## Mg2Cd2OF6 (#227)
r²SCAN+rVV10 results
heat of formation: -3.08 eV atom⁻¹

## B2AsP (11-21) surface (#156)
r2SCAN meta-GGA results
remark: may be polar
surface energy γ: 1.64 J/m²

## CaLaCoCuGe2N2 (1 1 1) surface (#25)
r2SCAN meta-GGA results
NH3 adsorption energy ΔE_ads in the molecular state from r2SCAN: -0.75 eV

## Tc9Al8Ge10 (#25)
r2SCAN meta-GGA results
compression modulus: 188 GPa

## Ba4P2S (1 0 0) surface (#122)
r2SCAN meta-GGA results
remark: may be polar
surface energy γ: 0.70 J/m²

## RbAgZrSeS2 (#62)
r2SCAN meta-GGA results
remark: another defect is cheaper
formation energy E_f of the most favorable swap defect between two different elements: 1.54 eV

## LiTlAgInSe4 (#82)
DD-r²SCANH with spin-orbit coupling results
theoretical bandgap: 1.28 eV

## IrCuGa2 (1 1 0) surface (#67), slab: large
the study of adsorption in BEEF-vdW (on RPBE's structures) results
σ_BEEF-vdW(ΔE_ads(O)): 0.29 eV
σ(E_ads) of CO from the BEEF-vdW ensemble: 0.19 eV
BEEF-vdW ensemble spread of the difference between the O* and CO* binding energies: 0.40 eV

## PdSeO3 (#11)
r²SCAN+rVV10 results
modulus of rigidity (G): 14 GPa
E-modulus: 36 GPa

## Rb4Ag2H3I4F5 (#1)
r²SCAN+rVV10 results
V/N: 25.2 A^3/atom

## LiPd2ScTe2 (#122)
r²SCAN+rVV10 results
modulus of rigidity (G): 32 GPa
E-modulus: 84 GPa

## NaLiSn2N2 (#26)
r²SCAN+rVV10 results
net magnetic moment μ: 0.00 Bohr magnetons per atom